DFT results

## orthorhombic beryllium silicon nitride (No. 33), In incorporated on the Si sublattice, 1 in every 8 substituted
r2SCAN+D3(BJ) results
remark: doubtful: it includes the strain energy of another functional's geometry
substitution energy: 6.8 eV

## MgLaCuP2 (P3m1), In substituting for Mg, 1 in 6
hybrid DFT (HSE06) results
remark: doubtful: it includes the strain energy of another functional's geometry
substitution energy: 1.7 eV

## monoclinic zinc cyanamide (No. 5), Ge incorporated on the C sublattice, 1 in every 8 substituted
DFT (r2SCAN) results
substitution energy: 3.3 eV

## monoclinic ordered In0.125Ga0.875P0.25As0.75 (No. 8), Sb incorporated on the As sublattice (site 3 of 6), 1 in every 12 substituted
DFT-PBEsol results
substitution energy: 0.5 eV

## monoclinic Al5InN3As3 (No. 8), Ge incorporated on the As sublattice (site 2 of 3), 1 in every 9 substituted
hybrid DFT (HSE06) results
remark: doubtful: it includes the strain energy of another functional's geometry
substitution energy: 2.0 eV

## orthorhombic Sr2CdO3 (strontium cadmium oxide) (No. 44), Zn incorporated on the Cd sublattice, 1 in every 5 substituted
SOGGA results
remark: doubtful: it includes the strain energy of another functional's geometry
substitution energy: -0.2 eV

## Be12Au (I4/mmm), Ag substituting for Au, 1 in 4
r2SCAN-L results
remark: doubtful: it includes the strain energy of another functional's geometry
substitution energy: 0.3 eV

## ferroelectric LiTaO3 (R3c), B substituting for Li, 1 in 8
hybrid DFT (HSE06) results
remark: doubtful: it includes the strain energy of another functional's geometry
substitution energy: 4.9 eV